Simulation summary

When rhombohedral RbTl2Np3O12 in R-3m is calculated with r2SCAN meta-GGA, the energy above hull (E_hull) is 71 meV/atom, the cohesive energy is 5.24 eV/atom, the volumetric mass density is 7.21 g/cm^3 and the formation energy with SOC is -2.374 eV/atom.